DFT results

(001)-oriented polar orthorhombic Hf0.5Zr0.5O2 (space group Pca2_1) between short-circuited titanium-terminated TiN(111) electrodes, 8 cation planes thick, ordered alloy, rock-salt TiN strained to fit the film, abrupt single-domain model, polarization counted from cubic fluorite, with 1/2 O added for each outermost cation at its top interface, at the bottom electrode; r²SCAN+rVV10 (remark: this method missed its lab check; includes any change in the interface's bonding); eff. screening length 0.042 Å